Computed values

| formula | space group | system | functional | γ$_{surf}$ [J/m2] |
|---|---|---|---|---|
| orthorhombic In$_{2}$AlSb$_{3}$ | Pmmn | (1 0 0) surface plane, 10.0 Å film | GGA-PBEsol | 0.42 |